| Compound | Symmetry | System | Method | Remark | Result |
|---|---|---|---|---|---|
| Cu(111) (clean surface) | - | surface Cu atom (bonded to 9 Cu, and to C of the adsorbate; 0.1 Å above the adsorbate-free surface's top heavy atom; one of 3 alike) beside the adsorbed product of the step Pt(MeCp)Me3 → Pt(MeCp)Me2* + Me*, adsorbed at an areal density of 1.14/nm² | r2SCAN+rVV10 | the product may have lower forms | shortest bond length Cu-Cu 2.48 Å; longest bond length Cu-Cu 2.56 Å; bond length Cu-C (to the adsorbate) 2.25 Å |
| reaction Ni(iPr-amd)2* → Ni(iPr-amd)* + iPr-amd* on Ni/Si-terminated NiSi(111) precovered with 3.9 Cl per nm² | - | 1.54 nm² cell, iPr-amd: N,N'-diisopropylacetamidinate | r2SCAN+rVV10//rev-vdW-DF2 | the same calculation in rev-vdW-DF2 missed its lab check on clean surfaces' barriers; the surface itself rearranges; the layer rearranges into a higher form than its reference, and a lower one may exist; an adsorbed state may be short-lived; the saddle has no imaginary mode on a rigid slab; the search may have missed a lower arrangement of the layer | activation barrier from the adsorbed reactant 0.50 eV |
| amorphous In-Zn mixed oxide with a molar In-to-Zn ratio of 1:5 | - | O atom (bonded to 2 In and 2 Zn; 3.00 Å from the defect) at interstitial H (charge -1; as a hydroxyl; nearest metals Zn at 2.4 Å, Zn at 2.4 Å, Zn at 2.6 Å, Zn at 2.8 Å and In at 2.9 Å) | LAK on r2SCAN geometries | such values missed their lab check; a learned potential made the glass; it may ionize in a larger cell; metals trap two of the electrons, and in HSE06 such forms are almost never as stable as charge +1 | quadrupole coupling C_Q of ¹⁷O 2.80 MHz |
| TaSi2 | P6222 | free-standing 0.78 nm thick (10-11) film, 20 atomic layers, both faces Si-terminated and cut 0.67 Å above the next Si layer | RPBE on rescaled r2SCAN geometries | not checked against measurements | excess energy over the bulk crystal (0 K, surplus atoms referred to diamond Si) 0.431 eV/atom; excess energy per nominal surface area (0 K, surplus atoms referred to diamond Si) 1.83 J/m² |
| cubic TaN | Fm-3m, #225 | free-standing 0.88 nm thick (100) film, conduction along [011] at 300 K, 4 atomic planes thick | PBEsol on rescaled r2SCAN geometries | not checked against measurements | ballistic conductance per width (Fermi level shifted by -0.2 eV) 16.8 G₀/nm; ballistic conductance per width (Fermi level shifted by -0.1 eV) 16.9 G₀/nm; ballistic conductance per width (Fermi level shifted by +0.1 eV) 17.2 G₀/nm; ballistic conductance per width (Fermi level shifted by +0.2 eV) 17.6 G₀/nm |
| NbN | P-6m2 | Cl trapped at a vacancy of Nb, Cl next to 6 N and 8 Nb, including the vacancy's formation, Cl taken from Cl2 gas, removed Nb referred to the pure element | RPBE on rescaled r2SCAN geometries | not checked against measurements | solution energy (without zero-point energy) 6.58 eV; solution energy (with zero-point energy from r2SCAN) 6.61 eV |
| vapor-phase conversion of Ru(CH2CHCH2)2 into RuH(CH2CHCH2)2(CH3O) via CH3OH oxidative addition | - | - | ωB97X-D3(BJ) | - | reaction entropy at 298 K and 1 bar -172.4 J/(mol K); zero-point contribution to the reaction enthalpy 6.1 kJ/mol |
| surface reaction Si2Cl6* → SiCl2SiCl3* + Cl* on the silicon-terminated (111) face of C54-phase TiSi2 at an initial CH3CH(CH3)O coverage of 3.7 per nm² | - | lateral cell area: 1.36 nm² | rev-vdW-DF2 | this method missed its lab check on clean surfaces' barriers; the surface itself rearranges; the barrier may be too low, as DFT didn't follow the whole path | activation barrier from the adsorbed reactant 0.83 eV; energy of the transition state relative to the gas-phase reactant 0.26 eV |
| tetragonal (P42/nmc) Hf0.5Zr0.5O2 with Ba on 3.12% of the cation sites and compensating vacancies on 1.56% of the O sites | - | clamped to the polar phase's (001) plane at 0% biaxial strain, in its own lowest orientation, one quasi-random Zr16Hf15BaO63 cell | r2SCAN+rVV10 | the tetragonal cell is distorted, and is tetragonal only on average | mean Bader charge of Hf 2.73 e |
| amorphous In-Zn mixed oxide with a molar In-to-Zn ratio of 1:3 | - | O atom (bonded to 4 Zn at 1.93 to 2.18 Å), sample 5, generated by quenching, no defect introduced | r2SCAN meta-GGA | such values missed their lab check; a learned potential made the glass; the sign means little, as η is near 1 | quadrupole coupling C_Q of ¹⁷O -2.72 MHz; field-gradient asymmetry η 0.99 |
| amorphous In-Ga-Zn oxide (In:Ga:Zn = 2:3:1) | - | O atom (bonded to 1 In, 1 Ga and 1 Zn; 3.05 Å from the defect) at an O vacancy with one H 6.0 Å away (charge -1; as H on metal; the missing O was bonded to 1 In and 2 Ga; the metals nearest to the vacant site are In at 2.0 Å, Zn at 2.3 Å, Ga at 2.5 Å, Ga at 3.0 Å and In at 3.1 Å) | r2SCAN meta-GGA | such values missed their lab check; a learned potential made the glass; it may ionize in a larger cell; metals trap two of the electrons, and in HSE06 such forms are almost never as stable as charge +1 | quadrupole coupling C_Q of ¹⁷O 4.22 MHz; field-gradient asymmetry η 0.37 |
| one O atom on freestanding h-BN monolayer with a 4-atom nanopore (one B and its 3 nearest neighbours missing) | - | - | RPBE-D3(0) on r2SCAN+rVV10 geometries | barely checked against measurements | binding energy (at its deepest site, against the free atom, positive if bound) 8.70 eV; energy relative to ½ O2 (at its deepest site) -5.81 eV; energy relative to an adatom on the pristine sheet (at its deepest site) -7.09 eV |
| HfO2 | P42/nmc | Ni on Hf's site | r2SCAN meta-GGA | - | distance from the Ni atom to its nearest neighbour, O (charge -3) 1.92 Å; displacement of the Ni atom from the lattice site (charge -3) 1.07 Å; distance from the Ni atom to its nearest neighbour, O (charge -4) 1.85 Å; displacement of the Ni atom from the lattice site (charge -4) 1.33 Å |
| Ge(100) 2×1 with both atoms of every dimer bearing one H, and Cl in place of 3.1 H per nm² | - | reaction H(surface) + 1/2 Cl2(g) → Cl(surface) + 1/2 H2(g), A = 1.28 nm² per surface cell | r2SCAN+rVV10 | this method missed its lab check on metals | mean reaction energy (from zero up to this coverage) -1.64 eV |
| hexagonal MoP | P-6m2, #187 | vacancy-assisted nickel migration, substitutional on the P site, paired with V_P | PBEsol on r2SCAN geometries | not checked against measurements; an upper bound; activation energies built on it missed their lab check | migration barrier (within the (001) plane) 1.82 eV; upper bound on the migration barrier (in all three dimensions) 3.72 eV; top of the highest hop in which the guest moves (above the lowest guest-vacancy pair) 0.89 eV |
| cubic GaSb | F-43m, #216 | recoiling Ga atom, 4 Sb nearest neighbours, 144-atom supercell at 0 K, initial velocity ~3° from [-1-1-1] and 68° from the vector to one of those neighbours, aimed to miss the Sb atom 4.5 Å ahead by 2.3 Å | r2SCAN molecular dynamics | not checked against measurements; from the kinematics of one head-on collision with a free atom | minimum Xe ion energy to give the threshold recoil (for any lasting damage) 6.67 eV; minimum electron energy to give the threshold recoil (for any lasting damage) 165 keV |
| wurtzite GaN | - | Ca_Ga, charge +1, spin 1, about Cs symmetry, nucleus: Ga with 4 N at 1.92 to 1.96 Å, 1.96 Å from the atom with the most spin, mean of 4 alike | r2SCAN on HSE06 geometries | - | quadrupole coupling eQVzz/h of ⁶⁹Ga 16.6 MHz; net spin on the atom (in its Voronoi cell) -0.007 electrons |
| gaseous TeF | - | name: tellurium monofluoride | binary-encounter-Bethe (BEB) theory on G0W0 levels//ωB97X-D3(BJ) | not checked against measurements | electron energy at the peak of the ionization cross section 67 eV |
| MoSi2 | I4/mmm | Fe on Mo's site, rich limits set by the pure elements or spontaneous vacancies, ignoring other compounds | PBEsol on r2SCAN geometries | not checked against measurements; may not be converged with the cell's size | solution energy (Mo-rich, Fe from bulk Fe) 1.34 eV; solution energy (Si-rich, Fe from bulk Fe) -0.46 eV |
| clean Nb(110) surface after uptake of 3.3 S atoms/nm² | - | A = 0.92 nm² per surface cell | r2SCAN+rVV10 | - | mean Bader charge before the modification (surface Nb bonded to 1 S of the added atoms) -0.10 e; mean Bader charge after the modification (surface Nb bonded to 1 S of the added atoms) 0.21 e; mean length of the intact back bonds to Nb before the modification (surface Nb bonded to 1 S of the added atoms) 2.827 Å; mean length of the intact back bonds to Nb after the modification (surface Nb bonded to 1 S of the added atoms) 2.835 Å |
| amorphous InGaZnO4 of low density (4.75 g/cm³) | - | O atom (bonded to 2 In and 1 Zn; 3.63 Å from the defect) at interstitial H (charge +1; as a hydroxyl; nearest metals Ga at 2.4 Å, Zn at 2.6 Å, In at 2.7 Å, Ga at 3.2 Å and Zn at 3.3 Å) | HSE06 on r2SCAN geometries | such values missed their lab check; a learned potential made the glass; includes a lasting rearrangement of the glass | quadrupole coupling C_Q of ¹⁷O 3.04 MHz |
| aqueous cleavage of the Ge-Ge bond of Ge(GeH3)2(OH)-GeH3 (a cluster model of germanium) by acid hydrolysis with H3O⁺ | - | reactants plus 3 explicit H2O, etchant conc. 1 M, direct non-adduct route | r2SCAN-D4/SMD//B3LYP-D4 | this method missed its lab check; probably too high, as the hydronium must stay beside the bond | Gibbs energy of the reactant complex relative to the separated reactants (25 °C) 14.9 kJ/mol; Gibbs energy of the transition state relative to the separated reactants (Ge-O forms, Ge-Ge breaks and H transfer, 25 °C) 162.1 kJ/mol; Gibbs energy of the product complex relative to the separated reactants (25 °C) 25.6 kJ/mol |
| cubic Si | Fd-3m, #227 | cleavage through a sheet of P on Si sites in the (111) plane, Γ_P = 7.8 nm⁻² (1 per primitive 2D cell), cell charge q = 0, cleaved between atomic planes spaced by 2.36 Å | HSE06 on r2SCAN geometries | not checked against measurements | change in the relaxed work of separation per P atom (its segregation energy from the crystal to the new surface, negative if it embrittles) -1.63 eV; relative change in the relaxed work of separation (from the pure crystal's) -63.5 %; relaxed work of separation (both faces together) 1.168 J/m² |
| tetragonal ordered Ga0.5Al0.5Sb | P-4m2, #115 | Y_Al, ordered alloy | DD-RSH-CAM | - | distance from the Y atom to its nearest neighbour, Sb (charge 0) 2.91 Å; displacement of the Y atom from the lattice site (charge 0) 0.05 Å |
| fragmentation of surface-bound Al(C2H5)3 into Al(C2H5)2 and C2H5 adsorbates on Al-terminated Al3Ta(110) after preadsorption of 5.7 × 10¹⁴ Br atoms/cm² | - | lateral cell area: 1.4 nm² | rev-vdW-DF2 | this method missed its lab check on clean surfaces' barriers; the barrier may be far too high, as the path may not begin at the reactant's lowest pose; the layer rearranges into a higher form than its reference, and a lower one may exist; any barrier to entering the layer is left out; only an estimate, as no saddle converged | energy of the transition state relative to the gas-phase reactant -0.78 eV |
| cubic HfC | Fm-3m, #225 | Ga_Hf, element-rich limits at μi = μi(pure element) or where a vacancy formation energy reaches zero, other compounds neglected | r2SCAN meta-GGA | not checked against measurements | solution energy (Hf-rich, Ga from bulk Ga) 5.20 eV; solution energy (C-rich, Ga from bulk Ga) 3.76 eV |
| α-quartz SiO2 (0001), 9.7 F/nm² | - | etch step (*O)SiF3 + Cl(g) → *O• + SiClF3(g) (Cl• breaking the last Si-O back bond, from the Si side; once the site has reacted with 1 HF), A = 1.44 nm² per surface cell | rev-vdW-DF2//r2SCAN+rVV10 | r2SCAN+rVV10 missed its lab check on barriers; semilocal DFT tends to lower or remove radicals' barriers; without the halogen atom's spin-orbit coupling | transition-state energy (relative to the separated reactants) 0.98 eV |
| cubic BN | F-43m, #216 | recoiling B atom, one 117 eV recoil event along [-1 1 0.2] in a 184-atom cell at 0 K, 4-fold coordinated by N, launched 43° from the vector to a bonded neighbour, initial line of flight passing 0.3 Å from the B atom 2.5 Å ahead | r2SCAN molecular dynamics | - | kinetic energy of the struck atom (at 1.98 fs) 106.86 eV; kinetic energy of the struck atom (at 2.99 fs) 99.86 eV; kinetic energy of the struck atom (at 4.59 fs) 68.05 eV; kinetic energy of the struck atom (at 6.85 fs) 51.79 eV; kinetic energy of the struck atom (at 10.2 fs) 46.50 eV; kinetic energy of the struck atom (at 15.04 fs) 0.77 eV |
| α-Al2O3 | R-3c | C on O's site next to Ga on Al's site, in its lowest form at each charge | HSE06 hybrid DFT | not checked against measurements | change in formation energy at a hydrostatic volume change of -1.5% (charge -2, Fermi level at the valence band top) 358 meV; change in formation energy at a hydrostatic volume change of +1.5% (charge -2, Fermi level at the valence band top) -357 meV; change in formation energy at -2% biaxial strain in the (001) plane (charge -2, Fermi level at the valence band top) 631 meV; change in formation energy at +2% biaxial strain in the (001) plane (charge -2, Fermi level at the valence band top) -1063 meV; change in formation energy at -1% strain under uniaxial stress along [100] in the most favourable orientation (charge -2, Fermi level at the valence band top) 88 meV; change in formation energy at +1% strain under uniaxial stress along [100] in the most favourable orientation (charge -2, Fermi level at the valence band top) -208 meV |
| Ru(0001) (clean) | - | band of the rock of CH3 bonded to C (mixed with the antisymmetric N-C stretch of CH bonded to two C and N; the highest in wavenumber of 5 such; 2 modes per cell) at the reacting site after the step SiH3(NiPr2) → SiH3* + NiPr2*, A_cell = 1.0 nm² | r2SCAN+rVV10 | the product may have lower forms | share of the named motion in the band 50 % |
| aqueous cleavage of the Si-Ge bond of Si(OH)2-Ge on an edge of a ten-atom cage cut from silicon and capped with H, as on a (100) face, with Si elsewhere (a cluster model of SiGe) by HF2⁻ | - | 3 extra explicit H2O, [etchant] = 1 M, associative pathway | r2SCAN-D4/SMD//B3LYP-D4 | this method missed its lab check; the change with temperature is unreliable; ωB97M-V's barriers for Ge and SiGe are far above those from measured etch rates | log10 of the Eyring rate per bond in s⁻¹ (80 °C, 1 mol/L of etchant) 6.3 |
| am-Ga2O3 | - | O atom (bonded to 3 Ga; 2.96 Å from the defect) at interstitial H (charge -1; as a hydroxyl; nearest metals Ga at 2.3 Å, Ga at 2.5 Å, Ga at 2.7 Å, Ga at 2.8 Å and Ga at 3.0 Å) | r2SCAN meta-GGA | such values missed their lab check; a learned potential made the glass; metals trap two of the electrons; includes a lasting rearrangement of the glass | quadrupole coupling C_Q of ¹⁷O 5.50 MHz; field-gradient asymmetry η 0.45 |